DFT (PBEsol) predicts that interstitial Zn in zinc-blende GaSb (F-43m) (neutral) (remark: from a small supercell, whose images affect the defect strongly; the host's gap nearly or wholly closes in this functional) has a stretching force constant between zinc and each of its 4 nearest gallium atoms of 1.6 eV/Å² and a stretching force constant between zinc and each of its 6 nearest antimony atoms of 1.0 eV/Å².